{"compound": "dissociation step *HCOOH → *HCO + *OH on F/Mo(110) with 7.1 F atoms per nm² already on the surface", "system": "1.12 nm² of surface per periodic cell", "method": "harmonic transition-state theory on optB88-vdW//rev-vdW-DF2", "remark": "the same calculation in rev-vdW-DF2 missed its lab check on clean surfaces' barriers; the barrier may be too high, as the path starts above the reactants' lowest state; the layer rearranges into a higher form than its reference, and a lower one may exist; any barrier to entering the layer is left out", "log₁₀ of the reaction probability per gas-surface collision at 300 °C, without blocking by the layer": 0.0}
{"compound": "AlH(CH₃)₂* → AlH(CH₃)* + CH₃* on acac-precovered, Al-terminated θ-CuAl₂(001) (2.2 acac/nm²)", "system": "1.83 nm² cell, acac: acetylacetonate", "method": "harmonic transition-state theory on RPBE//rev-vdW-DF2", "remark": "the layer has a lower arrangement that the search missed; the surface itself rearranges; counts from the reactant's rearranged layer", "log₁₀ of the reaction probability per gas-surface collision at 300 °C, without blocking by the layer": -5.9}
{"compound": "the reaction HCl* → Cl* + H* on Rh(111) precovered with 6.0 I per nm²", "system": "1.01 nm² cell", "method": "harmonic transition-state theory on r2SCAN+rVV10//rev-vdW-DF2", "remark": "the same calculation in rev-vdW-DF2 missed its lab check on clean surfaces' barriers; any barrier to entering the layer is left out; the slab's lower magnetic state isn't used", "log₁₀ of the reaction probability per gas-surface collision at 300 °C, without blocking by the layer": 0.0}
{"compound": "loss of one F atom from adsorbed AlFI₂ to the Al/Rh-terminated RhAl(110) surface, leaving AlI₂* and F*", "method": "harmonic transition-state theory on rev-vdW-DF2", "remark": "this method missed its lab check on barriers; only an estimate, as no saddle converged", "log10 of the reactive uptake coefficient per gas-surface collision at T = 300 °C": 0.0}
{"compound": "the reaction N2H4* → NH2NH* + H* on Ru(0001) precovered with 5.9 NH per nm²", "system": "1.02 nm² cell", "method": "harmonic transition-state theory on RPBE//rev-vdW-DF2", "remark": "any barrier to entering the layer is left out", "log₁₀ of the reaction probability per gas-surface collision at 300 °C, without blocking by the layer": -7.0}
{"compound": "Al(C₂H₅)₃(ads) → Al(C₂H₅)₂(ads) + C₂H₅(ads) on Al₃Sc(111) (Al/Sc termination, Al precoverage 16.4 nm⁻²)", "system": "1.16 nm² of surface per periodic cell", "method": "harmonic transition-state theory on r2SCAN+rVV10//rev-vdW-DF2", "remark": "the same calculation in rev-vdW-DF2 missed its lab check on clean surfaces' barriers; may be too fast, as any rise to the separated fragments isn't counted", "log10 of the reactive uptake coefficient per gas-surface collision at T = 300 °C": 0.0}
{"compound": "reaction AlH2(Cp)* → AlH2* + (Cp)* on Al/Ir-terminated IrAl(110)", "method": "harmonic transition-state theory on rev-vdW-DF2", "remark": "this method missed its lab check on barriers; the barrier may be far too high, as the path may not begin at the reactant's lowest pose", "log10 of the reactive uptake coefficient per gas-surface collision at T = 300 °C": 0.0}
{"compound": "reaction Si₃H₈(a) → SiH₃SiH₂SiH₂(a) + H(a) on IrSi(011), Si termination, b < a < c axis convention", "method": "harmonic transition-state theory on optB88-vdW//rev-vdW-DF2", "remark": "the same calculation in rev-vdW-DF2 missed its lab check on barriers; it probably has a faster way to split; no saddle was found on the path", "log10 of the reactive uptake coefficient per gas-surface collision at T = 300 °C": 0.0}
{"compound": "reaction AlH3(N(CH3)3)* → AlH2(N(CH3)3)* + H* on Al-terminated RuAl(100) precovered with 22.3 Ru per nm²", "system": "1.07 nm² of surface per periodic cell", "method": "harmonic transition-state theory on RPBE//rev-vdW-DF2", "remark": "the layer is metastable; may be too fast, as any rise to the separated fragments isn't counted", "log10 of the reactive uptake coefficient per gas-surface collision at T = 300 °C": 0.0}
{"compound": "SiI₃OC(CH₃)(CHC(CH₃)(O))(a) fragmentation to acac(a) + SiI₃(a) on (011)-oriented, Si-terminated RhSi (MnP type, axes chosen so that b < a < c)", "system": "acac: acetylacetonate", "method": "harmonic transition-state theory on optB88-vdW//rev-vdW-DF2", "remark": "the same calculation in rev-vdW-DF2 missed its lab check on barriers; only an estimate, as no saddle converged; a reactant or product has no intact minimum; further bonds break past the saddle", "log10 of the reactive uptake coefficient per gas-surface collision at T = 300 °C": 0.0}
{"compound": "dissociation step *Zn(C₂H₅)₂ → *Zn(C₂H₅) + *C₂H₅ on Zn/Ir(111) with 15.5 Zn atoms per nm² already on the surface", "system": "1.03 nm² of surface per periodic cell", "method": "harmonic transition-state theory on RPBE//rev-vdW-DF2", "remark": "may be too fast, as any rise to the separated fragments isn't counted", "log10 of the reactive uptake coefficient per gas-surface collision at T = 300 °C": -11.7}
{"compound": "reaction HCl* → Cl* + H* on Si-terminated tetragonal MoSi2(112) precovered with 3.2 Cl per nm²", "system": "1.24 nm² of surface per periodic cell", "method": "harmonic transition-state theory on optB88-vdW//rev-vdW-DF2", "remark": "the same calculation in rev-vdW-DF2 missed its lab check on clean surfaces' barriers; any barrier to entering the layer is left out", "log₁₀ of the reaction probability per gas-surface collision at 300 °C, without blocking by the layer": -1.7}